Computed values

With a collision-limit estimate on PBE0-D3(BJ) with Lindemann falloff, we obtain for the gas-phase reaction Mo(acac)3 → Mo(CH3C(O)CHC(CH2)O)(acac)2 + H (acac: acetylacetonate) (remark: not checked against measurements) a log10 of an upper bound on the rate constant in s⁻¹ at 300 °C, in 100 Pa of N2 of -14.7.
Calculations on W on In's site next to a vacancy of Zn in InGaZnO4 in P2/m (Ga and Zn ordered in rows, charge +2, spin 1/2, on the In site with 6 O at a mean 2.19 Å, about C1 symmetry, nucleus: O with 1 Zn at 1.99 Å and 3 In at 2.16 to 2.18 Å, 2.92 Å from the atom with the most spin) with PBEsol on HSE06 geometries (remark: not fully relaxed) yield a Fermi contact hyperfine coupling a_iso of ¹⁷O of -3.86 MHz, an axial component of the ¹⁷O hyperfine tensor, (A∥ − A_iso)/2 of -8.53 MHz, an eQV_zz/h at the ¹⁷O nucleus of -0.04 MHz and a Voronoi spin population of the atom of 0.051 electrons.